Calculated properties

* SmMg2H7 [P41212]: r²SCAN Sm root mean square displacement (1D RMSD) at 298 K 0.085 Å, Mg root mean square displacement (1D RMSD) at 298 K 0.093 Å, H root mean square displacement (1D RMSD) at 298 K 0.151 Å
* Sr2LaBiO6 [R-3]: r²SCAN Sr root mean square displacement (1D RMSD) at 298 K 0.105 Å, La root mean square displacement (1D RMSD) at 298 K 0.076 Å, Bi root mean square displacement (1D RMSD) at 298 K 0.063 Å, O root mean square displacement (1D RMSD) at 298 K 0.115 Å
* Cs3MgH5 [I4/mcm]: r²SCAN Cs root mean square displacement (1D RMSD) at 298 K 0.179 Å, Mg root mean square displacement (1D RMSD) at 298 K 0.155 Å, H root mean square displacement (1D RMSD) at 298 K 0.244 Å
* Be2STe [I-42d]: r²SCAN Be root mean square displacement (1D RMSD) at 298 K 0.092 Å, Te root mean square displacement (1D RMSD) at 298 K 0.075 Å, S root mean square displacement (1D RMSD) at 298 K 0.076 Å
* GePdS3 [C2/m]: r2SCAN+rVV10 Pd root mean square displacement (1D RMSD) at 298 K 0.106 Å, Ge root mean square displacement (1D RMSD) at 298 K 0.109 Å, S root mean square displacement (1D RMSD) at 298 K 0.116 Å
* AlMnS7Sm3 [P6_3]: r²SCAN Sm root mean square displacement (1D RMSD) at 298 K 0.090 Å, Mn root mean square displacement (1D RMSD) at 298 K 0.099 Å, Al root mean square displacement (1D RMSD) at 298 K 0.088 Å, S root mean square displacement (1D RMSD) at 298 K 0.090 Å
* ClH2O2Tm [P2_1/m]: r2SCAN+rVV10 Tm root mean square displacement (1D RMSD) at 298 K 0.077 Å, O root mean square displacement (1D RMSD) at 298 K 0.086 Å, H root mean square displacement (1D RMSD) at 298 K 0.158 Å, Cl root mean square displacement (1D RMSD) at 298 K 0.102 Å
* CuEuP [P6_3/mmc]: r²SCAN Eu root mean square displacement (1D RMSD) at 298 K 0.083 Å, Cu root mean square displacement (1D RMSD) at 298 K 0.087 Å, P root mean square displacement (1D RMSD) at 298 K 0.083 Å